| compound | functional | remark | result |
|---|---|---|---|
| chromium/amorphous silica interface | r2SCAN with HSE06 band edges | a learned potential made the glass; doubtful | ΦBp 5.182 eV |
| amorphous Tb2O3 on 4H-SiC | r2SCAN with hybrid band edges | a learned potential made the glass; 4f levels left out | hole injection barrier 2.427 eV |
| largely disordered BaTa on amorphous Al2O3 with 2 O/nm² between them | r2SCAN with HSE06 band edges | a learned potential made the glass; doubtful | ΦBp 5.259 eV |
| Zn₃Cd/amorphous hafnium oxide interface | r2SCAN with HSE06 band edges | a learned potential made the glass; doubtful | ΦBp 4.093 eV |
| largely disordered ReTl/amorphous zirconia interface, with 4.5 O/nm² at the interface | r2SCAN with HSE06 band edges | a learned potential made the glass; doubtful | ΦBp 3.278 eV |
| crystalline HfN on amorphous Al2O3 with 2 O/nm² between them | r2SCAN with HSE06 band edges | a learned potential made the glass; doubtful | ΦBp 4.763 eV |
| amorphous B0.9La0.1O1.5 on GaN | r2SCAN with hybrid band edges | a learned potential made the glass | hole injection barrier 1.627 eV |
| Cd3Bi on amorphous SiO2 | r2SCAN with HSE06 band edges | a learned potential made the glass; doubtful | ΦBp 5.306 eV |
| niobium/amorphous silica interface | r2SCAN with HSE06 band edges | a learned potential made the glass; doubtful | ΦBp 5.265 eV |
| titanium monosilicide/amorphous zirconia interface | r2SCAN with HSE06 band edges | a learned potential made the glass; doubtful | ΦBp 4.023 eV |
| crystalline Ta₃W/amorphous alumina interface, with 7 O/nm² at the interface | r2SCAN with HSE06 band edges | a learned potential made the glass; doubtful | ΦBp 4.074 eV |
| iron/amorphous hafnium oxide interface | r2SCAN with HSE06 band edges | a learned potential made the glass; doubtful | ΦBp 3.716 eV |
| crystalline V on amorphous HfO2 | r2SCAN with HSE06 band edges | a learned potential made the glass; doubtful | ΦBp 4.306 eV |
| amorphous Si0.9Sc0.1O1.95 on 4H-SiC | r2SCAN with hybrid band edges | a learned potential made the glass | hole injection barrier 3.017 eV |
| largely disordered LuY/amorphous hafnium oxide interface | r2SCAN with HSE06 band edges | a learned potential made the glass; doubtful | ΦBp 4.573 eV |
| Pd₃Hf/amorphous hafnium oxide interface | r2SCAN with HSE06 band edges | a learned potential made the glass; doubtful | ΦBp 3.725 eV |